DFT-r2SCAN run on SrCaAl2O5 (space group Cm) (remark: doubtful: the cell and its end members may not have kept one structure) finished: mixing enthalpy with respect to Ima2 Ca2Al2O5 and Ima2 Sr2Al2O5 = 14.06 meV atom⁻¹